Crystal	Symmetry	Functional	Result
CsLiCdF4	P21/m	DFT (r2SCAN)	effective mass of holes in the c direction 12 m_0; b-axis hole effective mass 19 m_0
nickel palladium oxide NiPdO$_3$	C2/c, #15	r²SCAN+U	m$_e$* (2° from [100]) 1.4 m_0; electron effective mass m$_e$* along the b direction 1.6 m_0; m$_e$* at 2° from the ab-plane normal 4.0 m_0
scandium hafnium phosphide Sc$_4$HfP$_5$	Immm, #71	DFT (r2SCAN)	C11 211 GPa; C12 40.3 GPa; C13 83.5 GPa; C22 260 GPa; C23 40.0 GPa; C33 210 GPa
Ru-Al-Sn compound Ru$_3$Al$_2$Sn	P4/mmm, #123	DFT (r2SCAN)	occupation n_4d per Ru atom 7.6; mean energy of the filled ruthenium 4d states measured from the Fermi level -2.09 eV; occupation n_3p per Al atom 2.0; mean energy of the filled aluminum 3p states measured from the Fermi level -3.66 eV; occupation n_5s per Sn atom 1.1; mean energy of the filled tin 5s states measured from the Fermi level -8.90 eV
europium hafnium fluoride EuHfF$_7$	P2$_1$, #4	DFT (r2SCAN)	ΔE to next VB (same spin) 0.00 eV; separation of the valence-band edges of the two spin channels 1.14 eV
Y3Pd4In4	Immm	DFT (r2SCAN)	color coordinate L* 77; CIELAB a* 2; b* value -4; CIE 1976 a,b chroma 4
Li$_3$IBr$_2$	Imm2, #44	r²SCAN+rVV10	EFG V$_{zz}$ (I) -3.81 ×10²¹ V/m²; iodine electric field gradient (EFG) asymmetry parameter 0.77; magnitude of the I quadrupole coupling constant 63.4 MHz; highest I NQR frequency 17.4 MHz; EFG V$_{zz}$ (Br) 1.39 ×10²¹ V/m²; bromine electric field gradient (EFG) asymmetry parameter 0.94
Cu6NbO8	I422	DFT (r2SCAN)	theoretical density 5.25 g/cc
Y3CSb	Cmmm	DFT (r2SCAN)	electronic density of states N(E$_F$) with SO coupling 0.46 per eV per atom
lead erbium indium chloride PbErInCl$_6$	P$\bar{3}$1c, #163	r²SCAN+rVV10	n-type DOS effective mass 1.3 m_0; effective density of states at the conduction band edge at 300 K 3.9e+19 cm^-3; CB1–CB2 separation 0.03 eV; valence-band hole effective mass 2.4 m_0; m*$_{DOS}$,h 3.1 m_0; 300 K effective density of valence-band states N$_V$ 1.3e+20 cm^-3
Ti-V-Pt compound TiV$_2$Pt$_9$	P4/mmm, #123	DFT (r2SCAN)	formation enthalpy -0.66 eV atom⁻¹
Nb-Au-Al compound Nb$_{12}$Au$_3$Al	Pmmm, #47	DFT (r2SCAN)	reflectance at a wavelength of 450 nm 61 %; reflectance at a wavelength of 550 nm 63 %; reflectance at a wavelength of 633 nm 65 %; reflectance at a wavelength of 650 nm 65 %